DFT results

Calculations on the aqueous cleavage of the Si-O bond of Si(OSiH3)(OH)2-OSiH3 (a cluster model of SiO2) by water (helped by acetic acid) (associative pathway, 3 additional explicit waters, etchant concentration 1 mol/L) with LC-ωPBE-D3(BJ)/SMD//B3LYP-D4 (remark: this method missed its lab check) yield a largest free energy barrier at 25 °C measured from the reactants or any preceding minimum of 77.9 kJ/mol and a lg(k/s⁻¹) per bond from Eyring theory at 25 °C and c(etchant) = 1 mol/L of -0.9.